Simulation summary

* KAuF4 [P4/mmm, No. 123]: LDA density of electronic states g(E) within roughly 0.2 eV on either side of the Fermi level 0.159 states/eV per atom
* V9Nb2 [C2/m, No. 12]: PET-OMAD-S (machine-learned potential) lowest optical phonon frequency at Γ (imaginary shown as negative) 93.31 cm^-1
* NiPdIn2 [Pmm2], -0.5% biaxial strain in the (001) plane: GAM density of electronic states g(E) within roughly 0.4 eV on either side of the Fermi level 0.435 states/eV per atom, strain energy per atom 0.684 meV atom⁻¹, mean biaxial stress (tension positive) -1.092 GPa
* Hf6MoSi [Pm-3, No. 200]: r²SCAN atomic volume 19.8 Å3/atom
* La3AgO6 [P2/m, No. 10]: r²SCAN hole conductivity effective mass (directional harmonic mean) 2.389 m_0, VRH shear modulus G 33.09 GPa, aggregate Young's modulus Y (VRH) 91.00 GPa, Voigt-Reuss-Hill Poisson ratio ν_VRH 0.375, polycrystalline longitudinal sound velocity 4.983 km s⁻¹
* Na2NbVS4 [P-6m2, No. 187]: LDA elastic-constant Debye temperature T_D 490.3 K
* PuCo3 [R-3m, No. 166], +1.5% (0001) biaxial strain: WC (remark: doubtful) net spin moment 0.42 μB per atom
* MnFePt6Ni [Fmm2]: r²SCAN formation enthalpy -0.35 eV/atom